Relaxed structures from a DFT study of interstitial Zn at the Ga core of the Lomer edge dislocation in GaP (F-43m)

They can include metastable forms and reference structures, such as a clean host or a free molecule. Learned potentials proposed many of the starting structures, and made any amorphous part.

The defect in the dipole's cell (Ga280P280Zn), relaxed in r2SCAN:
561
Lattice="19.1433 -19.3605 -1.9294 19.1434 19.3605 1.9258 0 0 15.4207" pbc="T T T"
Ga 19.142 -17.311 -0.001
P 17.349 -15.868 0.001
P 21.155 -15.926 0
Ga 19.65 -11.77 0.001
Ga 23.492 -11.818 -0.004
Ga 15.906 -11.664 0.002
Ga 12.148 -11.5 0.002
P 25.501 -10.482 -0.005
P 21.594 -10.396 0
P 14.077 -10.252 0.002
P 17.817 -10.33 0.002
P 10.212 -10.246 0.002
Ga 8.292 -6.406 0.002
Ga 12.118 -6.401 0
Ga 15.864 -6.292 -0.001
Ga 19.595 -6.224 0.001
Ga 23.456 -6.222 0
Ga 27.38 -6.141 0
Ga 31.317 -6.137 0.002
P 10.203 -5.15 0
P 6.449 -5.025 0.003
P 13.945 -5 -0.003
P 17.663 -4.839 0.001
P 21.477 -4.836 0.001
P 25.359 -4.782 0
P 33.334 -4.78 0.002
P 29.346 -4.667 0.001
Ga 8.922 -1.161 -0.013
Ga 11.382 -1.113 -0.026
Ga 15.129 -0.791 0.008
Ga 1.4 -0.739 0.005
Ga 18.978 -0.723 0.005
Ga 22.851 -0.679 0.002
Ga 35.833 -0.682 0
Ga 26.79 -0.582 0.001
Ga 31.903 -0.583 0
Ga 5.149 -0.914 0.065
P 7.156 0.347 0.078
P 18.769 -18.655 1.929
Ga 21.384 -14.559 1.928
Ga 17.576 -14.507 1.929
P 23.399 -13.212 1.927
P 19.535 -13.139 1.929
P 15.833 -12.99 1.93
Ga 10.211 -8.955 1.929
Ga 14.067 -8.957 1.929
Ga 17.818 -8.988 1.928
Ga 21.598 -9.005 1.927
Ga 25.489 -9.047 1.925
P 8.277 -7.696 1.93
P 12.142 -7.691 1.929
P 15.942 -7.611 1.927
P 19.692 -7.593 1.928
P 23.536 -7.628 1.927
P 27.417 -7.577 1.929
Ga 10.204 -3.863 1.921
Ga 6.562 -3.72 1.931
Ga 13.819 -3.681 1.917
Ga 17.474 -3.484 1.931
Ga 21.297 -3.462 1.93
Ga 25.229 -3.383 1.928
Ga 33.461 -3.381 1.929
Ga 29.345 -3.234 1.928
P 8.438 -2.426 1.924
P 11.941 -2.381 1.902
P 15.51 -2.126 1.933
P 19.3 -2.073 1.932
P 23.155 -2.041 1.93
P 35.531 -2.042 1.929
P 27.155 -1.935 1.929
P 31.535 -1.934 1.928
Ga 7.732 1.768 1.904
Ga 12.586 1.846 1.921
Ga 3.835 1.986 1.924
Ga 16.561 2.009 1.927
Ga 20.411 2.054 1.928
Ga 24.187 2.115 1.929
Ga 34.514 2.116 1.927
Ga 27.704 2.574 1.928
Ga 31 2.574 1.928
P 10.23 2.966 1.894
P 5.939 3.32 1.929
P 14.462 3.333 1.93
P 18.401 3.44 1.93
P 22.21 3.491 1.929
P 25.764 3.773 1.928
P 32.939 3.775 1.928
P 29.352 4.121 1.927
Ga 8.281 7.383 1.916
Ga 16.094 7.567 1.941
Ga 19.921 7.593 1.933
Ga 23.662 7.695 1.93
Ga 27.42 7.859 1.929
P 10.217 8.872 1.932
P 17.985 8.977 1.935
P 21.751 9.028 1.931
P 25.49 9.106 1.929
Ga 23.677 13.048 1.93
Ga 16.1 13.149 1.933
Ga 19.944 13.121 1.932
P 18.073 14.524 1.931
P 21.87 14.492 1.935
P 4.835 -2.209 1.985
Ga 12.206 7.475 1.967
P 14.109 8.94 1.951
P 13.946 -4.996 3.848
Ga 10.216 4.428 3.842
Ga 19.156 -17.308 3.856
P 17.357 -15.869 3.856
P 21.171 -15.926 3.856
Ga 19.649 -11.77 3.856
Ga 23.488 -11.816 3.855
Ga 15.905 -11.663 3.857
Ga 12.147 -11.5 3.856
P 25.494 -10.478 3.855
P 21.591 -10.395 3.855
P 14.076 -10.251 3.857
P 17.815 -10.328 3.857
P 10.211 -10.246 3.857
Ga 8.302 -6.405 3.857
Ga 12.12 -6.399 3.855
Ga 15.862 -6.291 3.852
Ga 19.596 -6.224 3.857
Ga 23.456 -6.224 3.856
Ga 27.377 -6.14 3.856
Ga 31.315 -6.134 3.856
P 10.21 -5.142 3.852
P 6.458 -5.027 3.859
P 17.663 -4.839 3.858
P 21.477 -4.837 3.857
P 25.358 -4.781 3.856
P 33.336 -4.777 3.856
P 29.345 -4.666 3.856
Ga 8.986 -1.19 3.854
Ga 11.41 -1.169 3.853
Ga 5.287 -0.816 3.864
Ga 15.098 -0.784 3.856
Ga 1.444 -0.729 3.857
Ga 18.959 -0.718 3.857
Ga 22.841 -0.676 3.856
Ga 35.854 -0.677 3.855
Ga 26.786 -0.581 3.856
Ga 31.91 -0.581 3.855
P 7.395 0.494 3.866
P 12.997 0.523 3.852
P 3.493 0.652 3.86
P 16.91 0.665 3.857
P 20.783 0.709 3.857
P 24.665 0.781 3.857
P 34.033 0.783 3.855
P 28.231 1.292 3.855
P 30.471 1.294 3.855
Ga 6.143 4.703 3.857
Ga 14.277 4.716 3.857
Ga 18.176 4.807 3.857
Ga 21.987 4.852 3.856
Ga 25.666 5.095 3.856
Ga 33.041 5.096 3.855
Ga 29.354 5.368 3.855
P 8.25 5.945 3.851
P 12.179 5.968 3.853
P 16.166 6.158 3.857
P 20.028 6.221 3.857
P 23.731 6.368 3.856
P 27.423 6.575 3.855
P 31.285 6.577 3.855
Ga 10.206 10.314 3.859
Ga 14.09 10.352 3.873
Ga 17.962 10.36 3.863
Ga 21.738 10.364 3.859
Ga 25.496 10.398 3.857
P 23.613 11.735 3.858
P 12.138 11.789 3.86
P 16.036 11.755 3.866
P 19.864 11.761 3.861
Ga 22.029 15.822 3.881
Ga 18.246 15.899 3.858
P 20.237 17.276 3.861
P 18.769 -18.656 5.783
Ga 21.384 -14.559 5.784
Ga 17.575 -14.507 5.783
P 23.398 -13.212 5.784
P 19.535 -13.139 5.783
P 15.833 -12.989 5.784
Ga 10.214 -8.955 5.784
Ga 14.067 -8.956 5.784
Ga 17.815 -8.985 5.784
Ga 21.598 -9.006 5.784
Ga 25.489 -9.047 5.786
P 8.282 -7.695 5.784
P 12.143 -7.688 5.784
P 15.94 -7.606 5.784
P 19.692 -7.594 5.784
P 23.536 -7.629 5.784
P 27.417 -7.578 5.782
Ga 10.208 -3.869 5.785
Ga 6.573 -3.72 5.785
Ga 13.832 -3.698 5.785
Ga 17.469 -3.48 5.784
Ga 21.293 -3.46 5.783
Ga 25.227 -3.382 5.783
Ga 33.467 -3.38 5.782
Ga 29.346 -3.233 5.783
P 8.444 -2.426 5.785
P 11.958 -2.407 5.785
P 4.897 -2.151 5.785
P 15.501 -2.122 5.784
P 19.294 -2.069 5.784
P 23.152 -2.039 5.783
P 35.543 -2.04 5.782
P 27.154 -1.934 5.783
P 31.54 -1.933 5.783
Ga 7.844 1.823 5.785
Ga 12.567 1.832 5.784
Ga 3.868 2.002 5.786
Ga 16.542 2.013 5.784
Ga 20.4 2.056 5.784
Ga 24.182 2.116 5.783
Ga 34.52 2.117 5.782
Ga 27.703 2.574 5.783
Ga 31.001 2.574 5.783
P 10.212 2.972 5.785
P 5.976 3.319 5.785
P 14.437 3.331 5.784
P 18.387 3.44 5.784
P 22.202 3.491 5.784
P 25.762 3.772 5.783
P 32.942 3.774 5.783
P 29.352 4.121 5.783
Ga 8.273 7.392 5.785
Ga 12.153 7.403 5.784
Ga 16.071 7.552 5.784
Ga 19.91 7.587 5.784
Ga 23.658 7.693 5.783
Ga 27.419 7.858 5.783
P 10.209 8.865 5.785
P 14.071 8.901 5.784
P 17.968 8.964 5.783
P 21.744 9.022 5.783
P 25.488 9.103 5.783
Ga 23.685 13.047 5.785
Ga 19.945 13.119 5.792
Ga 16.108 13.16 5.786
P 18.081 14.53 5.787
P 21.873 14.485 5.802
Ga 19.142 -17.311 7.713
P 17.349 -15.868 7.711
P 21.154 -15.926 7.711
Ga 19.649 -11.769 7.71
Ga 23.492 -11.819 7.715
Ga 15.905 -11.663 7.711
Ga 12.149 -11.5 7.711
P 25.501 -10.482 7.716
P 21.594 -10.396 7.712
P 14.077 -10.25 7.711
P 17.816 -10.328 7.71
P 10.213 -10.245 7.712
Ga 8.301 -6.406 7.713
Ga 12.12 -6.399 7.713
Ga 15.862 -6.292 7.716
Ga 19.595 -6.224 7.71
Ga 23.456 -6.222 7.711
Ga 27.38 -6.141 7.71
Ga 31.318 -6.137 7.707
P 10.21 -5.143 7.717
P 6.457 -5.029 7.71
P 13.946 -4.997 7.721
P 17.662 -4.84 7.71
P 21.477 -4.837 7.71
P 25.359 -4.782 7.71
P 33.336 -4.78 7.708
P 29.347 -4.668 7.709
Ga 8.986 -1.19 7.716
Ga 11.41 -1.169 7.717
Ga 5.287 -0.816 7.707
Ga 15.098 -0.784 7.712
Ga 1.444 -0.729 7.714
Ga 18.959 -0.718 7.711
Ga 22.84 -0.676 7.711
Ga 35.854 -0.677 7.71
Ga 26.786 -0.581 7.71
Ga 31.911 -0.581 7.71
P 7.394 0.493 7.704
P 12.997 0.523 7.717
P 3.493 0.652 7.711
P 16.91 0.665 7.71
P 20.783 0.709 7.71
P 24.665 0.781 7.71
P 34.033 0.783 7.709
P 28.231 1.292 7.71
P 30.471 1.294 7.71
Ga 10.216 4.428 7.727
Ga 6.142 4.703 7.713
Ga 14.278 4.716 7.711
Ga 18.176 4.807 7.711
Ga 21.987 4.852 7.711
Ga 25.667 5.094 7.71
Ga 33.041 5.096 7.71
Ga 29.355 5.368 7.71
P 8.25 5.945 7.718
P 12.179 5.968 7.716
P 16.166 6.158 7.71
P 20.028 6.22 7.71
P 23.731 6.368 7.71
P 27.424 6.575 7.71
P 31.285 6.577 7.71
Ga 10.205 10.313 7.711
Ga 14.089 10.351 7.696
Ga 17.958 10.352 7.706
Ga 21.74 10.362 7.709
Ga 25.5 10.398 7.71
P 19.859 11.749 7.709
P 23.616 11.731 7.71
P 12.138 11.788 7.709
P 16.035 11.753 7.704
Ga 18.259 15.902 7.713
Ga 22.07 15.859 7.712
P 20.257 17.285 7.712
P 18.733 -18.661 9.636
Ga 21.377 -14.562 9.641
Ga 17.572 -14.508 9.639
P 23.404 -13.218 9.641
P 19.533 -13.137 9.637
P 15.832 -12.988 9.638
Ga 10.211 -8.955 9.64
Ga 14.067 -8.958 9.64
Ga 17.819 -8.988 9.64
Ga 21.599 -9.005 9.639
Ga 25.491 -9.045 9.64
P 8.277 -7.696 9.64
P 12.143 -7.692 9.64
P 15.943 -7.611 9.641
P 19.693 -7.593 9.639
P 23.537 -7.627 9.639
P 27.421 -7.579 9.638
Ga 10.203 -3.864 9.648
Ga 6.561 -3.721 9.638
Ga 17.474 -3.484 9.636
Ga 21.297 -3.462 9.637
Ga 25.229 -3.383 9.637
Ga 33.462 -3.383 9.636
Ga 29.346 -3.235 9.637
P 8.437 -2.426 9.645
P 4.833 -2.21 9.585
P 15.51 -2.126 9.635
P 19.3 -2.072 9.636
P 23.156 -2.041 9.637
P 35.531 -2.043 9.635
P 27.156 -1.935 9.637
P 31.536 -1.935 9.636
Ga 12.586 1.846 9.648
Ga 3.834 1.986 9.647
Ga 16.561 2.009 9.64
Ga 20.411 2.054 9.639
Ga 24.187 2.115 9.638
Ga 34.514 2.116 9.637
Ga 27.704 2.574 9.638
Ga 31 2.574 9.638
P 5.938 3.32 9.641
P 14.462 3.333 9.639
P 18.401 3.44 9.638
P 22.21 3.491 9.638
P 25.764 3.773 9.638
P 32.939 3.775 9.637
P 29.352 4.121 9.638
Ga 12.205 7.474 9.602
Ga 16.092 7.564 9.629
Ga 19.921 7.591 9.635
Ga 23.664 7.694 9.637
Ga 27.422 7.859 9.637
P 10.217 8.871 9.637
P 14.109 8.939 9.618
P 17.984 8.973 9.634
P 21.752 9.026 9.636
P 25.492 9.105 9.637
Ga 23.684 13.046 9.636
Ga 16.102 13.148 9.635
Ga 19.943 13.115 9.629
P 18.077 14.524 9.635
P 21.871 14.482 9.619
Ga 13.819 -3.681 9.652
P 11.94 -2.382 9.668
Ga 7.731 1.768 9.665
P 10.23 2.965 9.675
Ga 8.281 7.383 9.654
Ga 5.147 -0.916 11.504
P 7.155 0.346 11.492
Ga 10.39 4.563 11.483
P 12.287 6.071 11.514
Ga 22.028 15.82 11.541
Ga 19.1 -17.317 11.566
P 17.322 -15.866 11.566
P 21.085 -15.925 11.566
Ga 19.651 -11.771 11.566
Ga 23.494 -11.818 11.566
Ga 15.906 -11.664 11.567
Ga 12.148 -11.5 11.567
P 25.504 -10.482 11.566
P 21.595 -10.396 11.566
P 14.078 -10.252 11.567
P 17.818 -10.33 11.567
P 10.212 -10.246 11.568
Ga 8.292 -6.407 11.568
Ga 12.118 -6.402 11.569
Ga 15.864 -6.292 11.569
Ga 19.596 -6.224 11.566
Ga 23.456 -6.221 11.565
Ga 27.381 -6.141 11.565
Ga 31.318 -6.137 11.565
P 10.203 -5.151 11.569
P 6.449 -5.026 11.567
P 13.946 -5.001 11.572
P 17.663 -4.839 11.566
P 21.477 -4.836 11.566
P 25.36 -4.782 11.565
P 33.335 -4.78 11.565
P 29.347 -4.667 11.565
Ga 8.921 -1.161 11.582
Ga 11.382 -1.113 11.596
Ga 15.129 -0.791 11.56
Ga 1.399 -0.74 11.565
Ga 18.978 -0.723 11.563
Ga 22.851 -0.679 11.564
Ga 35.833 -0.682 11.563
Ga 26.79 -0.582 11.565
Ga 31.903 -0.583 11.564
P 13.054 0.517 11.567
P 3.422 0.628 11.562
P 16.945 0.658 11.563
P 20.802 0.704 11.563
P 24.674 0.779 11.565
P 34.018 0.781 11.563
P 28.231 1.293 11.565
P 30.469 1.293 11.565
Ga 6.137 4.671 11.583
Ga 14.348 4.733 11.553
Ga 18.211 4.81 11.564
Ga 22.004 4.852 11.566
Ga 25.674 5.095 11.565
Ga 33.04 5.097 11.565
Ga 29.357 5.369 11.565
P 8.283 5.919 11.585
P 16.213 6.18 11.558
P 20.052 6.229 11.563
P 23.741 6.372 11.564
P 27.428 6.578 11.565
P 31.286 6.579 11.564
Ga 10.214 10.315 11.565
Ga 14.088 10.345 11.562
Ga 17.964 10.357 11.564
Ga 21.739 10.363 11.564
Ga 25.496 10.397 11.565
P 16.035 11.75 11.564
P 23.613 11.734 11.564
P 12.143 11.789 11.566
P 19.865 11.759 11.563
Ga 18.244 15.895 11.563
P 20.235 17.273 11.56
P 18.733 -18.661 13.497
Ga 21.378 -14.563 13.491
Ga 17.572 -14.508 13.494
P 23.404 -13.218 13.491
P 19.533 -13.138 13.495
P 15.832 -12.988 13.495
Ga 10.21 -8.955 13.495
Ga 14.068 -8.959 13.495
Ga 17.819 -8.989 13.494
Ga 21.599 -9.005 13.493
Ga 25.491 -9.045 13.491
P 8.275 -7.697 13.495
P 12.142 -7.694 13.495
P 15.943 -7.612 13.495
P 19.693 -7.593 13.494
P 23.537 -7.627 13.493
P 27.421 -7.579 13.493
Ga 10.193 -3.87 13.495
Ga 6.544 -3.717 13.495
Ga 13.82 -3.681 13.495
Ga 17.473 -3.483 13.494
Ga 21.297 -3.461 13.494
Ga 25.229 -3.383 13.493
Ga 33.459 -3.383 13.493
Ga 29.345 -3.235 13.493
P 8.425 -2.435 13.495
P 11.931 -2.394 13.495
P 4.836 -2.184 13.496
P 15.509 -2.125 13.494
P 19.301 -2.072 13.494
P 23.157 -2.041 13.494
P 35.527 -2.044 13.493
P 27.156 -1.935 13.493
P 31.534 -1.935 13.493
Ga 7.288 1.516 13.495
Ga 12.954 1.878 13.495
Ga 3.738 1.98 13.495
Zn 9.528 1.991 13.493
Ga 16.698 2.015 13.494
Ga 20.464 2.052 13.494
Ga 24.209 2.114 13.494
Ga 34.498 2.114 13.492
Ga 27.71 2.574 13.493
Ga 30.997 2.573 13.493
P 5.78 3.293 13.495
P 14.711 3.386 13.495
P 11.144 3.486 13.495
P 18.498 3.456 13.495
P 22.247 3.496 13.494
P 25.777 3.776 13.493
P 32.931 3.777 13.493
P 29.354 4.124 13.493
Ga 8.291 7.39 13.495
Ga 12.193 7.447 13.495
Ga 16.095 7.562 13.495
Ga 19.923 7.59 13.494
Ga 23.663 7.694 13.493
Ga 27.42 7.859 13.493
P 10.223 8.872 13.495
P 14.101 8.923 13.495
P 17.986 8.975 13.494
P 21.752 9.028 13.493
P 25.49 9.106 13.493
Ga 23.677 13.048 13.492
Ga 16.102 13.148 13.494
Ga 19.945 13.12 13.492
P 18.074 14.523 13.493
P 21.87 14.492 13.488
P 13.054 0.517 15.423
P 3.423 0.629 15.43
P 16.946 0.658 15.425
P 20.802 0.704 15.424
P 24.674 0.779 15.423
P 34.018 0.782 15.421
P 28.231 1.293 15.421
P 30.469 1.293 15.421
Ga 6.137 4.671 15.408
Ga 14.349 4.734 15.437
Ga 18.212 4.81 15.425
Ga 22.004 4.852 15.422
Ga 25.674 5.095 15.422
Ga 33.04 5.096 15.421
Ga 29.357 5.369 15.421
P 8.284 5.919 15.405
P 16.214 6.182 15.432
P 20.051 6.23 15.426
P 23.741 6.372 15.422
P 27.428 6.578 15.422
P 31.286 6.578 15.421
Ga 10.214 10.315 15.425
Ga 14.088 10.346 15.427
Ga 17.963 10.358 15.424
Ga 21.738 10.364 15.422
Ga 25.494 10.398 15.422
P 23.612 11.736 15.422
P 12.142 11.789 15.424
P 16.034 11.75 15.424
P 19.864 11.76 15.423
Ga 22.037 15.835 15.422
Ga 18.24 15.894 15.422
P 20.228 17.271 15.422
Ga 10.391 4.563 15.507
P 12.287 6.072 15.476
